Calculations on O on P's site next to Si on In's site in zinc-blende InP [F-43m] (charge +1, spin 1/2, about Cs symmetry, nucleus: O with 1 Si at 1.62 Å and 1 In at 2.27 Å, part of the defect, 3.2 Å from the atom with the most spin) with HSE (remark: this charge is never the stable one) yield an oxygen-17 hyperfine interaction tensor eigenvalue closest to zero of -118 MHz, a principal component of A(¹⁷O) with the second-largest magnitude of -118 MHz, a principal component of A(¹⁷O) with the largest absolute value of -133 MHz and a core-polarization contribution to the ¹⁷O isotropic hyperfine coupling constant of 0.69 MHz. With CCSD(T) with measured sublimation enthalpies and rev-vdW-DF2's formation energy of the solid, we obtain for WSi$_{2}$(s) growth from the gas-phase reactants WO$_{2}$Cl$_{2}$ + 5 SiH$_{2}$Cl$_{2}$ with SiCl$_{2}$, 2 SiO and 10 HCl as gaseous by-products a ΔH(298 K) of reaction of 9.25 eV. With HSE, we obtain for Ag$_\text{Zr}$ in monoclinic ZrO$_{2}$ (net magnetization 1 μB (q = -2), 0 μB (q = -3)) (remark: such barriers missed their lab check, and real ones can be far lower) an E$_{b}$,n (classical, CC diagram, q = -2 before capture) of 0.41 eV and an activation barrier for capture of an electron at charge -2, Marcus model of 0.37 eV. With r²SCAN+rVV10, we obtain for the reaction Si-O + H2 → Si-H + H-O of one molecule with one Si-O bond in normal-density amorphous SiO$_{2}$ generated by bond switching (before reaction, molecule adjacent to a single bond of length 1.62 Å selected for low TS energy, target Si bound to 4 O, departing O bound to 2 Si with a bond angle of 122°) (remark: the glass is a bond-switching model) a net atomic charge on the attacked Si (Bader) of 3.26 e, an atoms-in-molecules (AIM) net charge of the leaving oxygen of -1.61 e, a Bader charge of the molecule-derived attacking H of 0.00 e and a q$_{Bader}$(transferred H) of 0.01 e. With RPBE//rev-vdW-DF2, we obtain for CH3CH(CH3)NH2 adsorbed on Al-terminated Ni2Al3(10-11) (remark: the same calculation in rev-vdW-DF2 missed its lab check on binding energies) a harmonic ΔG$_{ads}$ at 200 °C, 10 Pa of 0.60 eV, a harmonic ΔG$_{ads}$ at 300 °C, 10 Pa of 0.85 eV and a harmonic ΔG$_{ads}$ at 400 °C, 10 Pa of 1.11 eV. Calculations on an O atom (bonded to 3 In and 1 Zn; 2.91 Å from the defect) at an O vacancy (charge +2; the missing O was bonded to 3 In and 1 Zn; nearest metals Zn at 2.1 Å, In at 2.5 Å, In at 2.6 Å, In at 2.8 Å and Zn at 3.1 Å) in amorphous phase of In-Ga-Zn-O with 5:1:3 cation stoichiometry with LAK on r²SCAN geometries (remark: such values missed their lab check; a learned potential made the glass; includes a lasting rearrangement of the glass) yield an electric quadrupole coupling constant C_Q of the O-17 nucleus of -3.07 MHz. Calculations on Mg$_\text{Al}$-Si$_\text{Al}$ in θ-Al$_{2}$O$_{3}$ (charge 0, C1 symmetry, local vibrational mode: the only one, mainly a stretch of O-Si) with HSE06 at r²SCAN's lattice (remark: its lab check passed, but had no case like this; may lie within the host's longitudinal optical band) yield a harmonic frequency of 1006 1/cm. Calculations on F$_\text{O}$ in ZrSiO$_{4}$ [I4$_{1}$/amd, tetragonal] (net spin moment: 1 μB for charge 0, 0 μB for charge -1, metastable defect configuration for charge 0) with r²SCAN (remark: one charge is never the lowest (negative U)) yield a ΔQ (0/-1) of 2.27 amu^½ Å and a ΔR$_{max}$ between charge states 0 and -1 of 0.19 angstrom.